Simulation summary

With PBEsol, we obtain for the open step along [11-2] on the Ti-ended (111) surface of titanium mononitride (Fm-3m, #225) (unreconstructed, one layer high, from the vicinal (243) surface with terraces 8.9 Å wide, lowest-energy edge termination in PBEsol at midway chemical potentials, whose least coordinated atom is Ti with 3 neighbours, with 1 more N atom per period than the crystal and its terraces would have) (remark: such dipoles came out smaller than the few measured ones) a dipole moment per step-edge period μ_step (positive for a work function decrease) of 0.882 D.